First-principles data

When Re3HSe4 (P-1) (element: Re) is calculated with r²SCAN, with a core hole, the mean Re 4f7/2 binding energy with a core hole is 41.03 eV and the range of the Re 4f7/2 binding energies over the sites is 0.17 eV.